Computed values

[PET-OMAD-S (machine-learned potential)] CuLi2Ge (space group F-43m): energy of formation = -0.34 eV/atom
[vdW-DF] Pd2CaAs2 (space group I4/mmm): energy of formation = -0.67 eV/atom
[DFT-PBEsol] Al2Ni (space group P-3m1): energy of formation = -0.31 eV/atom
[DFT (LDA)] Ga2AlCu3O6 (space group C2/m): energy of formation = -1.85 eV/atom
[PET-OMAD-S (machine-learned potential)] Pb2CdTe3 (space group P-3m1): energy of formation = -0.33 eV/atom
[PET-MAD-S 1.6 (machine-learned potential)] ZnBeSeTe (space group P3m1): energy of formation = -0.69 eV/atom
[DFT-r2SCAN] PdMgLiSb (space group F-43m): energy of formation = -0.61 eV/atom
[PBE+D3(BJ)] AgSn3 (space group P-6m2) (remark: doubtful: it includes the strain energy of another functional's geometry): energy of formation = 0.00 eV/atom